- a-InGaZnO4 model prepared by cooling at 270 K/ps, In atom (bonded to 6 O; 3.31 Å from the defect) at interstitial H (charge -1; as H on metal; nearest metals Ga at 1.5 Å, Zn at 2.5 Å, In at 2.6 Å, Zn at 2.9 Å and In at 3.3 Å): r²SCAN (remark: such values missed their lab check, which had only other elements; a learned potential made the glass; usually not the lowest form at this charge) ¹¹⁵In quadrupolar coupling constant C_Q 273 MHz, quadrupolar asymmetry parameter ηQ 0.88